Calculated properties

HSE run on rhombohedral In2KCsCl6 (space group R3) (remark: doubtful: it includes the strain energy of another functional's geometry) finished: energy of mixing from KInCl3 and CsInCl3 in the R3 structure = 5.761 meV/atom